Simulation summary

## In₂O₃ in non-crystalline form, reaction In-O + NH3 → In-NH2 + H-O of one molecule with one In-O bond, at one 2.21 Å bond picked for a low transition state, with the attacked In bonded to 5 O, and the leaving O to 4 In at angles of 86°, 94° and 146° to the bond, with the molecule beside it, before it reacts
r2SCAN+rVV10 results
remark: a learned potential made the glass; other bonds change too
distance from the attacked In to the leaving O: 2.96 Å
distance from the attacked In to the molecule's N: 2.17 Å
distance from the molecule's N to the transferred H: 1.02 Å
distance from the leaving O to the transferred H: 1.88 Å